With ωB97M-V/SMD//B3LYP-D4, we obtain for the aqueous cleavage of the Si-O bond of Si(OSiH3)2Cl-OSiH3 (a cluster model of SiO2) by acid hydrolysis with H3O⁺ (3 further explicit waters, etchant at 1 mol/L, associative path) (remark: this method missed its lab check; probably too high, as the hydronium must stay beside the bond) an electronic energy of the pre-reaction complex with respect to the separated reactants of -29.5 kJ/mol, an electronic energy of TS1 (Si–O bond formation) relative to the isolated reactants of -4.0 kJ/mol, an electronic energy of the adduct intermediate relative to the separated reactants of -12.3 kJ/mol, an electronic energy of TS2 (Si–O bond cleavage and 2 H transfers) relative to separated reactants of 48.2 kJ/mol and an electronic energy of the product complex relative to the isolated reactants of -14.5 kJ/mol.

Calculations on gaseous CHFCl (name: chlorofluoromethyl radical) with B2GP-PLYP-D3(BJ)//ωB97X-D3(BJ) yield an adiabatic ionization potential of 8.41 eV and an EA_ad of 1.04 eV.

With DFT-r2SCAN, we obtain for Cl segregated at the Σ9 (114)[1-10] symmetric tilt grain boundary in fcc Cu (optimal segregation site, A = 1.08 nm² per solute atom) a d_min(Cl-Cu) at the Cl solute of 2.59 Å, a Bader partial charge of the Cl impurity atom of -0.60 e and a site volume of the Cl solute from Voronoi tessellation of 14.2 Å³.

Calculations on an isolated pair of neutral B and Cd atoms (lowest electronic state found, relative to the separate atoms) with scalar-relativistic Hartree-Fock (remark: not checked against measurements) yield an interatomic potential energy U(r) at r = 0.9 Å of 66.13 eV, an interatomic potential energy U(r) at r = 1 Å of 42.51 eV, an interatomic potential energy U(r) at r = 1.1 Å of 28.24 eV, an interatomic potential energy U(r) at r = 1.2 Å of 19.19 eV, an interatomic potential energy U(r) at r = 1.3 Å of 13.19 eV and an interatomic potential energy U(r) at r = 1.4 Å of 9.083 eV.

Calculations on acac(ads) + CH3OH(ads) → Hacac(ads) + CH3O(ads) on Mo(111) (Hacac: acetylacetone (enol), acac: acetylacetonate) with rev-vdW-DF2 (remark: not checked against measurements) yield a ΔE of reaction with adsorbates at infinite separation of -0.02 eV.

With ωB97M-V/SMD//B3LYP-D4, we obtain for the breaking of the Si-N bond by H2PO4⁻(aq) in SiN_x modeled as the cluster Si(NH2)3-N(SiH3)2 (associative pathway, 3 additional explicit waters, etchant concentration 1 mol/L) (remark: this method missed its lab check) an electronic energy of the product complex relative to the isolated reactants of -133.8 kJ/mol.

With DFT-HSE06, we obtain for Mg_Ga in ordered Ga0.125Al0.875N (No. 8) (ordered structure, atoms exchanged with the bulk elements) (remark: not checked against measurements) a defect formation energy E^f for a mid-gap Fermi level of 0.08 eV, a ground-state defect charge for EF − EV = Eg/2 of -1 e, a formation energy at the VBM for charge state 0 of 2.05 eV and a formation energy at the VBM for charge state -1 of 2.69 eV.

With transition-state theory on optB88-vdW//r²SCAN+rVV10, we obtain for the reaction O-[C4H12NSi]* + MoCl5 → O-MoCl4* + [C4H12NSi]Cl* at a full inhibitor layer of bis(dimethylamino)dimethylsilane (bound by SiMe2(NMe2)2 + H* → SiC4H12N* + C2H7N; 2.0 per nm²) on amorphous TiO2 with 4.1 OH per 100 Å² of surface (1.46 nm² surface unit cell, gas-phase pressure of 10 Pa) (remark: not checked against measurements; one patch of a glass that a learned potential made; the adsorbed precursor is ionized, so this holds only at about one per cell; with estimated vibrations) a log10(k/s⁻¹) from the adsorbed state at 400 °C of 5.1.